formula	symmetry	case	method	average DOS within approximately ±0.4 eV of the Fermi level [states/eV per atom]
Si6C5Ge	P1	neutral Si vacancy (site 4 of 6), 36-atom cell	LDA	0.179